At the DFT (PBEsol) level, Li3CeAs2 [P-3m1] shows a lattice parameter a of 4.239 Å, a unit cell dimension c of 6.856 Å, a ρ of 4.838 g cm⁻³, a mean distance to the closest neighbouring atom of 2.635 Å and an average distance between As and its 10 nearest neighbours of 2.823 Å.
At the GAM level, a neutral strontium vacancy defect in K2SrCr2O8 [R-3m, rhombohedral] (52-atom cell, from the pure elements) (remark: doubtful: it includes the strain energy of another functional's geometry) shows a defect formation enthalpy ΔHf of 10.03 eV.
At the r²SCAN+rVV10 level, a magnesium atom occupying a silver lattice site in FrAg2CuSe2 [C2/m, monoclinic] (1 in 8) (remark: doubtful: the moment doesn't fit the electron count, so bands are partly filled on this k-mesh) shows a total magnetic moment per cell of 0.889 μ_B and a largest on-site spin moment of 0.093 μ_B.
According to LAK, CaRh2Ge2 [P4/nmm, tetragonal] has a DOS within ~0.4 eV of EF of 0.438 states/eV per atom.
At the DFT (PBEsol) level, the (110) surface of Ir2ZnAl [Fm-3m] (10.6 Å film) (remark: doubtful) shows a DOS within ~0.2 eV of EF of 0.523 states/eV per atom.
According to HSE06 hybrid DFT, a neutral magnesium vacancy defect in MgB2S4 [I4/m, tetragonal] (56-atom cell) (remark: doubtful: the moment doesn't fit the electron count, so bands are partly filled on this k-mesh) has a calculated widest band gap in the vicinity of the Fermi level of 2.586 eV, a calculated energy gap between occupied and unoccupied states of 0.000 eV, a total magnetic moment per cell of 1.25 μ_B and a largest on-site spin moment of 0.143 μ_B.
According to HSE06 hybrid DFT, LaRuSi2 [P2_1/m, monoclinic] (remark: doubtful: it includes the strain energy of another functional's geometry) has a ΔHf of -0.96 eV/atom.
According to HSE06 hybrid DFT, a zirconium atom occupying a titanium lattice site in TiNb3C2As2 [P3m1, trigonal] (1 in 4) has a DOS within ~0.4 eV of EF of 0.239 states/eV per atom.
According to DFT-LDA, the (100) surface of Cu8Al3 [C2/m] (8.0 Å film) (remark: doubtful: it includes the strain energy of another functional's geometry) has a surface energy σ of 2.06 J m-2.
At the PBEsol+DMFT level, Mn3Al8CdSi [Cm, monoclinic] (middle pair) shows a long-time d-shell moment in the paramagnet (maximum over sites) of 1.163 μ_B and a maximum short-time (τ = 0) d-shell moment of 2.216 μ_B.
At the r2SCAN meta-GGA level, the (100) facet of Ta5Ru [C2/m, monoclinic] (9.7 Å film) shows a workfunction of 4.01 eV.
At the MACE-MPA-0 (machine-learned potential) level, Ga2AlAs3 [Cc, monoclinic] shows an elastic-constant Debye temperature TD of 310.5 K.